Computed values

crystal & symmetry & case & method & remark & result \\
\hline
rhombohedral KNa2BiBr6 & R3 & neutral K self-interstitial, simulation box of 30 atoms & r2SCAN+D3(BJ)-ATM & - & total spin magnetic moment of the cell 1 Bohr magnetons; maximum local spin moment 0.432 Bohr magnetons \\
tetragonal Zn2SnSe4 & I-42m & Sb atom occupying a Sn lattice site, substituted fraction x = 1/5 & LDA & - & total spin magnetic moment of the cell 0.925 Bohr magnetons; maximum local spin moment 0.178 Bohr magnetons \\
B2 RhAl & Pm-3m & Ru substituting for Al, 12.5% Ru & r²SCAN & doubtful & total spin magnetic moment of the cell 3.75 Bohr magnetons \\
monoclinic ordered MgSn0.5Ge0.5N2 & Pc & neutral Sn monovacancy, simulation box of 32 atoms & GGA-PBEsol & - & total spin magnetic moment of the cell 4.001 Bohr magnetons \\
orthorhombic BaIn2S2Se2 & Cccm & P atom occupying a S lattice site, substituted fraction x = 1/8 & r2SCAN+D3(BJ)-ATM & - & total spin magnetic moment of the cell 1 Bohr magnetons; maximum local spin moment 0.515 Bohr magnetons \\
tetragonal CdAs2 (cadmium diarsenide) & I4122 & Mn atom occupying an As lattice site, substituted fraction x = 1/16 & mBEEF & - & total spin magnetic moment of the cell 4 Bohr magnetons; maximum local spin moment 3.987 Bohr magnetons \\
tetragonal Sc3Co2Pd & P4/mmm & Zn atom occupying a Co lattice site, substituted fraction x = 1/8 & HSE06 & doubtful & total spin magnetic moment of the cell 4.439 Bohr magnetons \\
rhombohedral Ga2AlAs3 & R3 & neutral As monovacancy (site 3 of 4), simulation box of 48 atoms & r2SCAN+rVV10 & doubtful & total spin magnetic moment of the cell 0.250 Bohr magnetons; maximum local spin moment 0.022 Bohr magnetons \\
monoclinic Ba2In2O5 (barium indate) & C2/m & K atom occupying a Ba lattice site, K doping level: 25% & WC & - & total spin magnetic moment of the cell 1 Bohr magnetons; maximum local spin moment 0.458 Bohr magnetons \\
triclinic ordered Mg0.4Cd0.2Zn0.4Se & P1 & neutral Zn-on-Se antisite defect (next to 1 Cd and 3 Mg), simulation box of 30 atoms & GGA-PBEsol & doubtful: the moment doesn't fit the electron count, so bands are partly filled on this k-mesh & total spin magnetic moment of the cell 1.875 Bohr magnetons; maximum local spin moment 0.244 Bohr magnetons \\
trigonal Cd3Zn3Se5Te & P3m1 & Ga atom occupying a Zn lattice site (site 2 of 3), substituted fraction x = 1/12 & optB88-vdW & doubtful: the moment doesn't fit the electron count, so bands are partly filled on this k-mesh & total spin magnetic moment of the cell 0.553 Bohr magnetons; maximum local spin moment 0.155 Bohr magnetons \\
Hf2ZrS3Se3 & P31m & neutral Cu interstitial, 27-atom cell & r2SCAN+D3(BJ) & doubtful & total spin magnetic moment of the cell 0.463 Bohr magnetons; maximum local spin moment 0.042 Bohr magnetons \\
Cs2Pd2CoS4 & Fmmm & neutral Co vacancy, 36-atom cell & r²SCAN & - & total spin magnetic moment of the cell 5 Bohr magnetons; maximum local spin moment 1.699 Bohr magnetons \\
ZnTiSiO5 & Cc & Bi substituting for Si, 1 in 4 & TASK & - & total spin magnetic moment of the cell 1 Bohr magnetons; maximum local spin moment 0.209 Bohr magnetons \\
trigonal Ba3TiFe2O9 & P-3m1 & neutral Fe monovacancy, simulation box of 30 atoms & HSE06 & - & total spin magnetic moment of the cell 10 Bohr magnetons; maximum local spin moment 3.026 Bohr magnetons \\
cubic PbPo (lead polonide) & Fm-3m & neutral Po-on-Pb antisite defect, simulation box of 32 atoms & TPSS & doubtful & total spin magnetic moment of the cell 0.007 Bohr magnetons; maximum local spin moment 0.002 Bohr magnetons \\
trigonal Mg3Cd3Se2Te4 & P3m1 & In atom occupying a Cd lattice site (site 1 of 3), substituted fraction x = 1/9 & MS0 & doubtful: the moment doesn't fit the electron count, so bands are partly filled on this k-mesh & total spin magnetic moment of the cell 0.778 Bohr magnetons; maximum local spin moment 0.194 Bohr magnetons \\
CsNbCl6 & R-3m & Ti substituting for Nb, 1 in 4 & GGA-PBEsol & - & total spin magnetic moment of the cell 1 Bohr magnetons; maximum local spin moment 0.112 Bohr magnetons \\
rhombohedral ZnV2O4 & R3m & neutral O monovacancy (site 4 of 4), simulation box of 28 atoms & GAM & - & total spin magnetic moment of the cell 16 Bohr magnetons; maximum local spin moment 2.130 Bohr magnetons \\
cubic ordered Zr0.5Ti0.5Zn2 & F-43m & neutral Zn monovacancy, simulation box of 24 atoms & AM05 & doubtful & total spin magnetic moment of the cell 7.56 Bohr magnetons \\
orthorhombic ordered Mg0.5Cd0.25Hg0.25Te & Amm2 & neutral Mg monovacancy, simulation box of 32 atoms & GGA-PBEsol & doubtful: the moment doesn't fit the electron count, so bands are partly filled on this k-mesh & total spin magnetic moment of the cell 0.654 Bohr magnetons; maximum local spin moment 0.087 Bohr magnetons \\
LaCuO2 & P63/mmc & Ni substituting for Cu, 1 in 8 & GGA-PBEsol & - & total spin magnetic moment of the cell 1 Bohr magnetons; maximum local spin moment 0.832 Bohr magnetons \\
cubic CuGa5O8 & F-43m & neutral H interstitial, simulation box of 28 atoms & HSE06 & - & total spin magnetic moment of the cell 0.025 Bohr magnetons; maximum local spin moment 0.009 Bohr magnetons \\
tetragonal FeGa5 & I4/mcm & Al atom occupying a Fe lattice site, substituted fraction x = 1/8 & r2SCAN+rVV10 & doubtful & total spin magnetic moment of the cell 10.61 Bohr magnetons \\